First-principles data

Task: estimate the r²SCAN-D4//ωB97X-D3(BJ) result for the product complex of the gas-phase protolysis Ru(MeCp)2 + HCl → Ru(MeCp)Cl + MeCpH (singlet; MeCpH: 1-methylcyclopentadiene) (remark: not checked against measurements).
Answer: enthalpy at 298 K relative to the separated reactants 23.7 kJ/mol

Task: estimate the r²SCAN ΔSCF on r²SCAN+rVV10 geometries result for a C atom (bonded to 3 H and Al, and to W of the surface) of intact adsorbed AlMe2Cl on clean W(110) surface (coverage 0.88 per nm²) (remark: not checked against measurements; at best metastable, as a reacted form is lower).
Answer: core-level C 1s binding-energy shift (relative to C bonded to 3 H and Al in gaseous AlMe2Cl, after adding the adsorbate-free surface's work function) -1.67 eV, initial-state part of the C 1s shift (relative to C bonded to 3 H and Al in gaseous AlMe2Cl, after adding the adsorbate-free surface's work function) 1.30 eV and final-state (screening) part of the C 1s shift (relative to C bonded to 3 H and Al in gaseous AlMe2Cl, after adding the adsorbate-free surface's work function) -2.97 eV

Task: estimate the transition-state theory with Eckart tunneling on PW6B95-D3(BJ)//ωB97X-D3(BJ) result for the gas-phase metathesis MoCl$_5$ + Al(N(CH$_3$)$_2$)3 → Mo(N(CH$_3$)$_2$)Cl$_4$ + Al(N(CH$_3$)$_2$)2Cl (remark: not checked against measurements; in ωB97M-V at 300 °C it's limited by collisions, so only an upper bound; overstated, as the saddle lies below the reactants).
Answer: log10 of the rate constant in cm³ molecule⁻¹ s⁻¹ (100 °C, high-pressure limit) -9.7, log10 of the rate constant in cm³ molecule⁻¹ s⁻¹ (200 °C, high-pressure limit) -9.6, log10 of the rate constant in cm³ molecule⁻¹ s⁻¹ (300 °C, high-pressure limit) -9.6 and log10 of the rate constant in cm³ molecule⁻¹ s⁻¹ (400 °C, high-pressure limit) -9.5

Q: What does RPBE//rev-vdW-DF2 give for the decomposition of SiH$_3$SiH$_2$* to SiH$_3$* + SiH$_2$* on Si-covered Ru/Si-terminated RuSi(110) (CsCl structure type) at 8.2 Si/nm² (0.97 nm² cell) (remark: not checked against measurements; the surface itself rearranges; an adsorbed state may be short-lived; a pose with a barely broken bond is lower)?
A: The reaction energy (each species adsorbed separately) is -0.86 eV.

Q: What does r²SCAN give for an O atom (bonded to 1 In and 2 Zn; 3.73 Å from the defect) at interstitial H (charge -1; as a hydroxyl; nearest metals Zn at 2.5 Å, In at 2.5 Å, Zn at 2.5 Å, Zn at 2.6 Å and In at 2.7 Å) in non-crystalline In–Ga–Zn oxide with [In]:[Ga]:[Zn] = 2:1:3 (remark: not checked against measurements; a learned potential made the glass; it may ionize in a larger cell; metals trap two of the electrons, and in HSE06 such forms are almost never as stable as charge +1; without the cell's charged background, about 0.2 eV higher per unit of positive charge; with the core hole its sign may differ)?
A: The initial-state O 1s binding-energy shift (relative to its element's mean in the defect-free film) is -0.70 eV and the initial-state O 1s binding-energy shift (relative to the same atom without the defect) is -0.37 eV.

Q: What does r²SCAN give for Br on the F site (BrF) in trigonal FOY (remark: this charge state isn't settled)?
A: The Bader charge of the Br atom (defect charge -2) is -0.69 e.

Task: estimate the rev-vdW-DF2//r²SCAN+rVV10 result for the reaction SiH3Cl(g) → SiH2Cl* + H* (dissociative adsorption; SiH2Cl goes to the Ge atom and H to the Sn atom) at the two atoms of one dimer (bare Ge and bare Sn) on otherwise hydrogen-terminated Ge(001) 2x1 surface (2.56 nm² cell) (remark: not checked against measurements).
Answer: adsorption energy before reaction (negative if bound) -0.42 eV and reaction energy (from the separated reactants to the product) -0.99 eV

Q: What does r²SCAN with half a core hole give for an O atom (neighbours Zn at 2.01 Å (which has 5 O), In at 2.11 Å (5 O), In at 2.12 Å (5 O), Ga at 2.15 Å (5 O); 2.77 Å from the defect) at an O vacancy (charge +2; the missing O was bonded to 2 In and 1 Ga; nearest metals In at 2.3 Å, In at 2.3 Å, Ga at 2.4 Å, Zn at 2.6 Å and Zn at 3.4 Å) in non-crystalline In–Ga–Zn oxide with [In]:[Ga]:[Zn] = 4:2:3 (remark: such values missed their lab check; a learned potential made the glass)?
A: The shift of the onset of the O K-edge absorption (relative to the same atom without the defect) is 0.04 eV and the shift of the centroid of the O K-edge absorption (relative to the same atom without the defect) is 0.10 eV.